First-principles data

1. adsorbate-free Ge(100) with buckled Ge-Ge dimers in a p(2×2) arrangement, surface Ge atom (bonded to 3 Ge, and to N of the adsorbate; 0.7 Å below the adsorbate-free surface's top heavy atom) beside intact adsorbed NH3, coverage 0.78 per nm²: r²SCAN ΔSCF on r²SCAN+rVV10 geometries (remark: a 3p hole stands in for the 3d one) core-level Ge 3d5/2 binding energy (from the vacuum level of the adsorbate-free surface, calibrated to one measured line) 34.25 eV, core-level Ge 3d5/2 binding-energy shift (relative to the substrate's own line) 0.45 eV, initial-state part of the Ge 3d5/2 shift (relative to the substrate's own line) 0.28 eV, final-state (screening) part of the Ge 3d5/2 shift (relative to the substrate's own line) 0.17 eV